Relaxed structures from a DFT study of these cases:
- N on Si's site with added H near the interface of Si3N4 on Si(001)
- N on Si's site near the interface of Si3N4 on Si(001)

They can include metastable forms and reference structures, such as a clean host or a free molecule. Learned potentials proposed many of the starting structures, and made any amorphous part.

A periodic cell (H19N73Si162, charge -1, net moment 1 μB), relaxed in r2SCAN:
254
Lattice="11.5491 0 0 0 11.5491 0 0.5542 0.4135 28.1478" pbc="T T T"
N 6.872 3.534 0.031
Si 6.564 8.95 0.034
N 11.41 5.03 0.11
N 6.562 10.637 0.123
H 0.121 5.993 0.288
N 4.044 3.928 0.473
N 4.162 0.223 0.577
Si 9.721 0.459 0.791
Si 9.922 4.57 0.983
Si 9.72 8.474 0.965
Si 2.488 3.452 1.15
Si 5.649 3.797 1.214
Si 2.554 11.513 1.238
Si 2.823 7.72 1.326
Si 5.653 11.413 1.41
Si 5.218 7.834 1.542
Si 9.974 2.372 2.211
Si 2.135 5.66 2.345
Si 9.776 6.399 2.379
Si 5.892 5.809 2.506
Si 9.641 10.209 2.48
Si 6.002 1.915 2.575
Si 2.174 9.632 2.575
Si 2.276 1.799 2.709
Si 5.725 9.677 2.927
Si 8.046 2.16 3.719
Si 0.194 6.058 3.7
Si 0.208 2.148 3.784
Si 7.881 6.052 3.769
Si 0.109 9.882 3.763
Si 3.976 5.772 3.888
Si 7.835 9.85 3.946
Si 4.157 1.929 4.056
Si 3.85 9.733 4.219
Si 0.195 4.108 5.106
Si 7.942 4.077 5.109
Si 0.181 7.928 5.14
Si 0.177 0.223 5.19
Si 7.905 0.27 5.22
Si 7.865 7.89 5.235
Si 4.06 3.927 5.302
Si 3.962 7.7 5.318
Si 4.017 0.121 5.492
Si 9.84 4.055 6.508
Si 9.822 7.862 6.545
Si 9.821 0.177 6.594
Si 2.075 4.031 6.563
Si 6.039 4.031 6.557
Si 2.035 7.848 6.613
Si 5.947 7.843 6.594
Si 2.025 0.202 6.686
Si 6.026 0.186 6.679
Si 9.826 2.147 7.909
Si 5.996 5.936 7.949
Si 9.828 5.949 7.919
Si 9.821 9.769 7.946
Si 5.995 2.145 7.974
Si 2.053 2.152 7.985
Si 2.071 5.933 7.958
Si 2.082 9.768 7.975
Si 5.989 9.758 7.97
Si 7.927 2.145 9.311
Si 11.698 2.148 9.344
Si 4.028 2.153 9.289
Si 11.718 5.932 9.324
Si 4.039 5.957 9.268
Si 7.917 5.953 9.305
Si 7.902 9.742 9.335
Si 11.73 9.747 9.35
Si 4.039 9.776 9.302
Si 4.037 0.186 10.593
Si 7.912 0.181 10.604
Si 11.732 0.176 10.627
Si 4.03 4.075 10.664
Si 7.904 4.066 10.698
Si 11.723 4.064 10.728
Si 4.048 7.841 10.684
Si 7.906 7.825 10.733
Si 11.736 7.814 10.736
Si 5.971 0.213 11.922
Si 2.124 0.209 11.952
Si 5.947 4.076 12.03
Si 9.817 11.676 11.974
Si 2.131 4.096 12.054
Si 9.807 4.073 12.084
Si 2.142 7.808 12.083
Si 5.956 7.804 12.087
Si 9.822 7.809 12.123
Si 2.173 2.139 13.313
Si 5.923 2.12 13.307
Si 9.816 2.064 13.27
Si 2.101 9.826 13.281
Si 6.039 9.844 13.258
Si 9.837 9.788 13.396
Si 2.156 5.927 13.582
Si 5.904 5.892 13.557
Si 9.804 5.926 13.579
Si 7.877 2 14.55
Si 4.084 9.925 14.491
Si 11.759 2.101 14.552
Si 4.05 2.221 14.741
Si 7.893 9.75 14.706
Si 11.792 9.806 14.721
Si 7.827 5.829 14.934
Si 11.763 5.947 14.947
Si 4.042 5.873 15.101
Si 3.825 0.241 15.948
Si 0.482 0.283 15.981
Si 4.13 8.161 15.952
Si 7.893 11.722 15.98
Si 7.88 3.716 16.1
Si 11.717 3.85 16.076
Si 7.79 7.86 16.159
Si 11.866 7.974 16.227
N 2.158 11.735 16.262
Si 3.953 3.766 16.594
H 9.659 9.798 17.102
Si 9.878 0.66 17.271
Si 9.833 3.137 17.286
Si 9.772 8.311 17.301
Si 2.389 8.552 17.414
Si 5.923 11.679 17.376
Si 5.896 8.495 17.462
Si 6.149 3.196 17.638
H 2.216 10.854 17.747
Si 1.696 3.28 17.779
N 6.04 10.107 18.159
N 2.242 10.014 18.346
N 6.237 1.52 18.457
N 1.303 1.791 18.474
N 2.742 7.318 18.574
N 5.635 7.337 18.734
H 6.359 6.624 18.79
N 9.808 3.977 18.883
N 6.64 4.307 18.946
H 6.783 10.096 18.869
N 1.3 4.59 18.957
H 11.559 7.181 18.957
Si 4.166 6.783 19.421
Si 9.97 11.18 19.436
N 4.009 5.056 19.465
N 11.162 9.904 19.452
Si 1.338 7.289 19.59
Si 9.855 8.732 19.606
Si 8.226 4.046 19.665
Si 11.331 4.242 19.787
Si 1.295 10.128 19.788
Si 0.743 1.407 20.024
N 8.764 10.084 20.105
Si 6.403 1.667 20.217
Si 5.366 4.272 20.198
Si 2.445 4.867 20.285
N 10.652 0.85 20.364
H 10.019 1.611 20.585
N 7.811 2.608 20.625
N 1.606 8.701 20.597
N 5.094 2.682 20.709
N 0.499 2.953 20.729
N 1.618 11.548 20.77
N 1.746 6.307 20.88
H 3.996 10.219 20.876
N 9.305 7.77 20.977
H 6.132 8.65 21.042
N 8.376 5.047 21.075
N 4.164 7.148 21.197
N 10.93 5.088 21.292
N 5.989 0.55 21.517
H 6.508 5.773 21.607
Si 2.586 7.707 21.551
Si 8.358 9.225 21.577
N 5.782 5.07 21.682
Si 9.577 6.155 21.67
N 6.63 9.218 21.726
N 3.089 4.352 21.837
N 3.984 10.38 21.887
Si 8.276 3.596 21.996
Si 11.236 3.519 22.084
Si 4.873 1.783 22.163
Si 4.281 5.676 22.218
Si 2.64 11.467 22.201
Si 5.696 10.56 22.287
N 3.164 1.562 22.392
N 9.767 2.801 22.402
H 11.608 8.698 22.418
H 11.019 11.606 22.795
Si 2.488 3.092 22.852
N 11.318 7.975 23.066
N 2.429 8.06 23.141
N 8.968 9.55 23.221
N 0.806 3.055 23.259
N 9.265 6.432 23.408
N 7.969 3.819 23.718
N 5.439 2.029 23.822
Si 9.818 8.093 23.815
N 2.093 10.831 23.802
N 10.892 11.541 23.808
N 8.217 0.947 23.859
Si 9.087 2.426 23.913
N 4.215 5.933 23.927
Si 1.109 7.426 23.945
N 6.051 10.815 24.003
N 1.351 5.783 24.119
Si 9.232 11.086 24.167
H 4.434 7.919 24.253
Si 2.67 9.246 24.32
Si 6.584 0.875 24.439
N 3.076 3.517 24.393
H 0.585 5.268 24.54
Si 8.381 5.341 24.472
N 4.303 8.817 24.709
Si 2.821 5.191 24.754
Si 0.8 11.535 24.765
Si 11.966 2.734 24.867
N 7.031 6.307 24.894
Si 5.49 5.633 25.025
N 10.255 2.512 25.092
Si 4.466 2.79 25.072
N 1.412 8.428 25.342
Si 5.558 9.768 25.288
N 1.286 1.477 25.548
N 10.097 8.393 25.549
N 5.242 4.131 25.802
N 11.933 4.071 25.936
N 8.813 10.836 25.85
N 9.112 4.909 26.009
N 11.885 10.71 26.142
N 6.579 1.003 26.188
N 3.927 1.725 26.321
Si 10.287 3.732 26.258
N 6.985 8.839 26.288
Si 11.664 9.032 26.258
Si 8.824 9.224 26.347
Si 6.761 7.075 26.449
N 2.813 5.327 26.5
N 4.756 10.574 26.532
N 5.189 6.513 26.583
Si 2.308 1.711 26.942
Si 5.041 0.63 27.002
H 4.027 10.04 26.985
Si 8.006 11.935 27.025
Si 4.442 5.054 27.077
Si 1.417 4.569 27.174
H 10.204 3.27 27.642
Si 8.586 5.096 27.68
N 7.782 6.588 27.701
Si 12.002 11.073 27.817
N 9.036 1.323 27.903
N 2.06 3.173 27.951
H 2.992 8.319 28.045
N 11.607 9.246 28.028
N 2.043 11.875 27.998
H 7.766 2.98 28.119
H 8.382 7.319 28.072
N 8.848 9.002 28.061

A periodic cell (H19N73Si162, charge +2), relaxed in r2SCAN:
254
Lattice="11.5491 0 0 0 11.5491 0 0.5542 0.4135 28.1478" pbc="T T T"
N 6.839 3.535 0.029
N 11.381 5.051 0.114
Si 6.555 8.959 0.055
N 6.544 10.646 0.133
H 0.062 6.024 0.28
N 4.02 3.963 0.461
N 4.146 0.241 0.582
Si 9.703 0.455 0.814
Si 9.905 4.562 0.995
Si 9.718 8.464 0.958
Si 2.467 3.479 1.153
Si 5.622 3.803 1.216
Si 2.539 11.528 1.247
Si 2.819 7.715 1.337
Si 5.633 11.418 1.423
Si 5.214 7.825 1.557
Si 9.963 2.363 2.232
Si 2.124 5.659 2.363
Si 9.763 6.387 2.395
Si 5.884 5.798 2.525
Si 9.634 10.183 2.494
Si 5.987 1.917 2.584
Si 2.171 9.626 2.583
Si 2.272 1.811 2.712
Si 5.717 9.668 2.939
Si 8.033 2.14 3.74
Si 0.184 6.032 3.714
Si 0.206 2.124 3.797
Si 7.873 6.024 3.793
Si 0.106 9.846 3.775
Si 3.971 5.746 3.908
Si 7.828 9.807 3.967
Si 4.152 1.91 4.072
Si 3.847 9.697 4.237
Si 0.2 4.079 5.121
Si 7.94 4.052 5.143
Si 0.182 0.187 5.193
Si 7.905 0.232 5.232
Si 0.179 7.889 5.162
Si 4.066 3.903 5.328
Si 3.964 7.661 5.349
Si 7.856 7.846 5.275
Si 4.019 0.087 5.502
Si 9.853 4.013 6.527
Si 9.83 0.127 6.597
Si 2.079 3.988 6.582
Si 6.038 3.998 6.603
Si 2.033 7.792 6.64
Si 9.824 7.805 6.575
Si 6.028 0.135 6.695
Si 2.027 0.151 6.695
Si 5.942 7.776 6.651
Si 9.85 2.092 7.909
Si 2.063 2.098 7.991
Si 6.003 2.092 7.994
Si 2.077 5.875 7.996
Si 5.993 5.875 8.05
Si 9.849 5.886 7.961
Si 2.089 9.716 7.988
Si 5.993 9.707 7.998
Si 9.833 9.719 7.96
Si 4.03 2.083 9.302
Si 7.956 2.073 9.302
Si 4.037 9.71 9.324
Si 11.716 2.077 9.353
Si 0.191 5.861 9.381
Si 4.002 5.879 9.369
Si 7.961 5.861 9.377
Si 0.193 9.687 9.366
Si 7.919 9.679 9.35
Si 4.048 11.667 10.606
Si 7.943 11.674 10.603
Si 11.752 11.66 10.643
Si 4.006 3.951 10.741
Si 7.952 3.932 10.752
Si 11.746 3.963 10.768
Si 0.219 7.763 10.772
Si 4.034 7.803 10.752
Si 7.962 7.767 10.762
Si 5.998 11.691 11.902
Si 5.968 3.927 12.039
Si 9.842 11.612 11.986
Si 2.139 11.681 11.974
Si 5.994 7.705 12.071
Si 2.097 3.924 12.173
Si 9.871 3.922 12.163
Si 2.121 7.797 12.194
Si 9.884 7.769 12.178
Si 6.115 9.753 13.184
Si 9.876 1.9 13.408
Si 5.894 1.991 13.352
Si 2.105 9.86 13.433
Si 2.112 1.923 13.489
Si 5.978 5.761 13.507
Si 9.915 9.78 13.457
Si 2.186 5.835 13.579
Si 9.808 5.833 13.556
Si 4.206 9.886 14.448
Si 7.863 1.901 14.567
Si 7.932 9.66 14.671
Si 11.745 1.708 14.885
Si 4.027 2.042 14.857
Si 7.862 5.727 14.935
Si 11.766 5.832 14.873
Si 4.12 5.69 15.02
Si 11.782 10.054 14.954
Si 4.456 7.995 15.722
Si 4.247 11.599 16.041
Si 8.02 11.605 15.957
Si 7.872 3.623 16.105
Si 11.706 3.74 16.1
Si 7.879 7.779 16.12
Si 11.806 7.937 16.129
N 11.67 11.713 16.181
Si 3.986 3.681 16.622
Si 2.53 7.852 16.833
H 9.696 9.708 17.142
N 2.913 11.188 17.123
Si 9.955 0.564 17.177
Si 9.825 3.095 17.304
Si 9.791 8.217 17.358
Si 6.029 8.422 17.441
Si 6.193 11.605 17.414
Si 6.168 3.138 17.676
Si 1.369 11.706 17.673
Si 1.722 3.358 17.772
H 3.299 10.592 17.855
N 6.059 10.021 18.183
N 1.283 1.727 18.445
N 2.899 7.331 18.375
N 6.306 1.473 18.486
H 6.432 6.495 18.698
N 5.767 7.267 18.697
H 11.757 7.405 18.675
N 9.774 3.969 18.874
N 6.619 4.294 18.948
N 1.282 4.601 18.965
H 6.666 9.951 19.011
N 3.992 5.104 19.431
Si 4.282 6.799 19.38
Si 1.486 7.533 19.364
Si 9.899 11.108 19.443
N 11.065 9.803 19.622
Si 8.196 4.045 19.689
Si 9.732 8.676 19.668
Si 11.28 4.297 19.779
Si 1.116 10.358 19.765
Si 0.614 1.429 20.107
N 8.646 10.06 20.073
Si 5.328 4.287 20.198
N 2.004 8.992 20.16
N 10.522 0.864 20.297
Si 6.397 1.669 20.25
Si 2.411 5.05 20.257
H 9.869 1.597 20.567
N 7.798 2.611 20.644
N 5.072 2.695 20.692
N 0.416 2.979 20.68
N 1.744 6.58 20.708
H 3.973 10.415 20.87
N 1.49 11.647 20.881
N 9.16 7.753 21.001
N 8.358 5.045 21.09
N 4.196 7.247 21.119
H 5.995 8.59 21.2
N 10.927 5.143 21.273
Si 2.657 7.951 21.398
N 5.967 0.577 21.539
H 6.505 5.757 21.62
Si 8.256 9.229 21.614
N 5.721 5.117 21.661
Si 9.536 6.17 21.703
N 2.996 4.505 21.797
N 6.539 9.249 21.755
N 3.928 10.479 21.888
Si 8.26 3.599 22.022
Si 11.205 3.558 22.076
Si 4.862 1.825 22.182
Si 4.246 5.777 22.205
Si 5.645 10.606 22.334
Si 2.604 11.573 22.268
N 3.142 1.664 22.362
N 9.755 2.816 22.401
H 11.495 8.898 22.529
Si 2.471 3.195 22.825
H 10.997 11.608 22.813
N 11.248 8.02 22.974
N 2.344 8.24 22.978
N 0.794 3.106 23.222
N 8.924 9.571 23.214
N 9.266 6.434 23.43
N 7.955 3.833 23.727
N 5.416 2.066 23.828
Si 1.084 7.502 23.821
Si 9.783 8.11 23.822
N 2.076 10.928 23.824
N 10.862 11.548 23.822
N 8.196 0.978 23.867
Si 9.081 2.446 23.932
N 4.187 6.031 23.906
N 1.349 5.865 24.044
N 6.019 10.859 24.027
H 4.38 7.948 24.249
Si 9.197 11.11 24.184
Si 2.635 9.325 24.276
N 3.07 3.601 24.355
Si 6.565 0.915 24.467
H 0.575 5.381 24.496
Si 8.361 5.35 24.502
N 4.261 8.876 24.649
Si 2.795 5.272 24.745
Si 11.97 2.802 24.85
Si 0.765 11.596 24.795
N 7.019 6.337 24.888
Si 5.463 5.695 25.016
N 10.265 2.555 25.082
Si 4.435 2.842 25.073
N 1.373 8.486 25.234
Si 5.52 9.793 25.301
N 1.267 1.538 25.548
N 10.08 8.431 25.532
N 5.207 4.191 25.781
N 11.93 4.154 25.893
N 8.784 10.859 25.856
N 9.089 4.914 26.026
N 6.559 1.038 26.207
Si 11.655 9.06 26.233
N 11.878 10.741 26.153
N 3.903 1.771 26.318
Si 10.296 3.769 26.261
N 6.961 8.863 26.288
Si 8.802 9.246 26.353
N 2.786 5.386 26.486
Si 6.747 7.103 26.455
N 4.713 10.608 26.529
N 5.161 6.568 26.566
Si 7.985 0.406 27.046
Si 5.012 0.665 27.008
Si 2.285 1.75 26.956
H 4.003 10.074 27.013
Si 4.417 5.105 27.073
Si 1.396 4.616 27.168
H 10.266 3.275 27.636
Si 8.557 5.098 27.698
N 7.759 6.596 27.703
Si 11.991 11.081 27.835
N 9.03 1.334 27.914
N 2.036 3.217 27.943
N 11.603 9.241 28.007
N 2.025 11.906 28.004
H 7.742 2.983 28.126
H 8.357 7.322 28.087
H 2.986 8.301 28.054
N 8.838 9.009 28.059

A periodic cell (H19N73Si162, charge +2), relaxed in r2SCAN:
254
Lattice="11.5491 0 0 0 11.5491 0 0.5542 0.4135 28.1478" pbc="T T T"
N 6.836 3.534 0.024
N 11.378 5.048 0.099
Si 6.551 8.96 0.053
N 6.537 10.647 0.125
H 0.062 6.02 0.272
N 4.018 3.962 0.454
N 4.142 0.243 0.575
Si 9.697 0.453 0.816
Si 9.904 4.557 0.987
Si 9.712 8.462 0.96
Si 2.464 3.481 1.147
Si 5.619 3.804 1.212
Si 2.536 11.531 1.244
Si 2.816 7.718 1.339
Si 5.629 11.42 1.418
Si 5.212 7.826 1.557
Si 9.96 2.361 2.233
Si 2.122 5.661 2.362
Si 9.759 6.381 2.39
Si 5.882 5.798 2.523
Si 9.629 10.181 2.498
Si 5.984 1.918 2.582
Si 2.168 9.63 2.587
Si 2.269 1.813 2.709
Si 5.715 9.671 2.938
Si 8.029 2.139 3.741
Si 0.18 6.031 3.714
Si 0.203 2.123 3.798
Si 7.871 6.022 3.793
Si 0.102 9.845 3.782
Si 3.969 5.746 3.907
Si 7.823 9.808 3.973
Si 4.149 1.909 4.072
Si 3.847 9.699 4.241
Si 0.197 4.078 5.121
Si 7.937 4.051 5.145
Si 0.179 0.188 5.199
Si 7.902 0.234 5.239
Si 0.173 7.884 5.169
Si 4.064 3.903 5.327
Si 7.852 7.842 5.279
Si 3.962 7.66 5.352
Si 4.019 0.09 5.506
Si 9.852 4.01 6.529
Si 9.827 0.129 6.606
Si 2.077 3.987 6.583
Si 6.035 3.998 6.604
Si 2.031 7.788 6.644
Si 9.818 7.798 6.587
Si 6.027 0.14 6.707
Si 2.027 0.152 6.7
Si 5.94 7.772 6.659
Si 9.849 2.096 7.919
Si 2.064 2.1 7.996
Si 6.003 2.101 8.006
Si 2.074 5.87 8.002
Si 9.842 5.873 7.976
Si 2.087 9.714 7.991
Si 5.992 9.705 8.004
Si 9.83 9.717 7.964
Si 5.99 5.869 8.059
Si 4.028 2.089 9.312
Si 7.958 2.09 9.317
Si 4.035 9.706 9.329
Si 11.718 2.08 9.362
Si 7.952 5.843 9.397
Si 0.189 5.851 9.391
Si 3.998 5.872 9.378
Si 0.191 9.682 9.368
Si 7.918 9.676 9.358
Si 4.047 11.668 10.605
Si 7.939 11.683 10.598
Si 11.754 11.658 10.641
Si 7.939 3.926 10.807
Si 3.998 3.95 10.765
Si 11.75 3.958 10.792
Si 0.22 7.758 10.774
Si 4.035 7.797 10.756
Si 7.964 7.756 10.766
Si 5.997 11.692 11.899
Si 9.837 11.623 11.973
Si 2.139 11.672 11.973
Si 5.937 3.909 12.098
Si 5.998 7.69 12.071
Si 2.096 3.924 12.211
Si 9.886 3.944 12.203
Si 2.121 7.782 12.193
Si 9.888 7.763 12.185
Si 6.144 9.748 13.158
Si 5.835 1.945 13.403
Si 9.861 1.898 13.412
Si 2.125 9.845 13.416
Si 9.9 9.79 13.431
Si 2.098 1.899 13.507
Si 5.97 5.769 13.538
Si 2.193 5.842 13.615
Si 9.864 5.86 13.617
Si 4.246 9.805 14.413
Si 7.84 1.903 14.556
Si 7.934 9.661 14.667
Si 11.727 1.694 14.894
Si 7.88 5.743 14.936
Si 11.767 10.019 14.896
Si 3.957 1.888 14.957
Si 11.824 5.921 14.979
Si 4.12 5.733 15.053
Si 4.388 7.99 15.793
Si 7.943 11.615 15.942
Si 7.878 3.628 16.088
Si 11.705 3.734 16.092
Si 7.906 7.785 16.123
Si 4.111 11.357 16.144
Si 0.397 8.071 16.24
N 11.626 11.712 16.224
Si 4.024 3.682 16.569
Si 2.648 8.712 17.051
N 2.729 10.599 17.069
Si 9.901 0.548 17.167
H 9.644 9.748 17.179
Si 9.826 3.092 17.297
Si 9.833 8.256 17.333
Si 6.06 8.424 17.444
Si 6.121 11.568 17.437
Si 1.336 11.46 17.638
Si 6.176 3.137 17.659
Si 1.811 3.445 17.685
N 6.145 10.004 18.217
N 2.989 7.61 18.39
N 6.28 1.471 18.471
N 1.601 1.617 18.453
H 6.433 6.474 18.682
N 5.819 7.286 18.723
H 11.798 7.393 18.655
H 2.533 1.477 18.873
N 9.778 3.976 18.86
N 6.625 4.3 18.926
N 1.313 4.58 18.939
H 6.834 9.945 18.982
Si 1.535 7.581 19.32
N 4.005 5.178 19.393
Si 4.287 6.899 19.358
Si 9.845 11.089 19.412
Si 8.197 4.055 19.672
Si 11.292 4.307 19.744
Si 9.691 8.657 19.653
N 11.005 9.803 19.657
Si 1.044 10.337 19.831
N 8.598 10.051 20.064
N 10.49 0.877 20.229
Si 0.576 1.388 20.18
Si 6.384 1.684 20.23
Si 5.326 4.327 20.164
Si 2.447 5.072 20.219
N 1.911 9.003 20.266
H 9.839 1.642 20.405
N 7.798 2.612 20.619
N 0.416 2.968 20.633
N 1.762 6.58 20.646
N 5.061 2.725 20.666
H 3.943 10.381 20.879
N 1.452 11.644 20.925
N 9.14 7.748 21.002
N 8.368 5.042 21.077
N 4.195 7.276 21.132
N 10.939 5.141 21.246
H 5.991 8.628 21.164
Si 2.635 7.93 21.411
N 5.954 0.595 21.52
N 5.731 5.138 21.636
H 6.506 5.788 21.588
Si 8.239 9.224 21.616
Si 9.54 6.169 21.694
N 3.008 4.516 21.767
N 6.526 9.252 21.767
N 3.923 10.489 21.894
Si 8.262 3.596 22.003
Si 11.205 3.56 22.047
Si 4.861 1.845 22.164
Si 4.26 5.802 22.189
N 3.139 1.672 22.336
Si 5.64 10.62 22.325
Si 2.611 11.574 22.295
N 9.761 2.813 22.376
H 11.498 8.878 22.509
Si 2.477 3.212 22.802
H 11.005 11.564 22.813
N 11.245 8.011 22.972
N 2.344 8.216 22.996
N 0.798 3.106 23.19
N 8.919 9.566 23.21
N 9.271 6.425 23.423
N 7.96 3.827 23.708
N 5.412 2.072 23.814
Si 1.075 7.496 23.833
Si 9.78 8.106 23.819
N 2.076 10.923 23.835
N 10.86 11.535 23.82
N 8.196 0.977 23.855
Si 9.087 2.441 23.91
N 4.193 6.027 23.895
N 1.346 5.859 24.04
N 6.014 10.869 24.019
H 4.389 7.953 24.236
Si 9.19 11.105 24.179
N 3.067 3.603 24.337
Si 2.634 9.311 24.283
Si 6.563 0.923 24.459
Si 8.362 5.341 24.492
H 0.58 5.369 24.503
Si 2.8 5.275 24.734
N 4.262 8.873 24.651
Si 11.978 2.804 24.826
Si 0.759 11.592 24.8
N 7.022 6.331 24.881
Si 5.465 5.692 25.008
N 10.274 2.553 25.056
Si 4.431 2.843 25.061
N 1.365 8.483 25.243
Si 5.521 9.797 25.294
N 1.266 1.539 25.534
N 10.075 8.43 25.529
N 5.205 4.188 25.772
N 11.933 4.15 25.877
N 8.777 10.859 25.85
N 9.087 4.898 26.016
N 6.557 1.044 26.199
Si 10.3 3.757 26.247
Si 11.647 9.061 26.238
N 11.868 10.743 26.158
N 3.899 1.772 26.307
N 6.959 8.862 26.28
Si 6.749 7.101 26.447
Si 8.796 9.246 26.35
N 2.787 5.384 26.475
N 4.713 10.613 26.52
N 5.164 6.564 26.558
Si 2.282 1.75 26.948
Si 7.981 0.407 27.041
Si 5.011 0.669 27.001
H 4.013 10.073 27.012
Si 4.417 5.104 27.066
Si 1.395 4.615 27.156
H 10.278 3.264 27.622
Si 8.557 5.091 27.689
N 7.766 6.593 27.69
Si 11.987 11.081 27.84
N 9.03 1.331 27.908
N 2.035 3.217 27.934
N 11.598 9.241 28.011
N 2.021 11.908 27.999
H 7.737 2.982 28.123
H 8.358 7.319 28.083
H 2.984 8.306 28.056
N 8.834 9.011 28.057
